[rev-vdW-DF2] MoCp(CO)(NO) adsorbed on Mo(321) (remark: some starts fell apart, so it may be short-lived): shortest Mo(adsorbate)–Mo(surface) bond length = 2.79 Å, nearest surface Mo distance from adsorbate C = 2.19 Å, nearest surface Mo distance from adsorbate O = 2.09 Å, nearest surface Mo distance from adsorbate N = 2.02 Å, maximum Mo-C bond length within the adsorbate = 2.37 Å, largest C-C bond length inside the adsorbate = 1.43 Å
[rev-vdW-DF2] Mo(NH3)(OH) on Mo/N-terminated β-Mo2N(001): shortest Mo(adsorbate)–Mo(surface) bond length = 2.28 Å, nearest surface Mo distance from adsorbate O = 2.15 Å, internal Mo-N bond length of the adsorbate = 2.24 Å, maximum N-H bond length within the adsorbate = 1.03 Å, internal Mo-O bond length of the adsorbate = 2.05 Å, internal O-H bond length of the adsorbate = 0.98 Å